Ni3InSnSe2 (R-3m), neutral Se interstitial, 28-atom cell, from the pure elements by AM05 (remark: doubtful: it includes the strain energy of another functional's geometry) => formation energy E_f 2.15 eV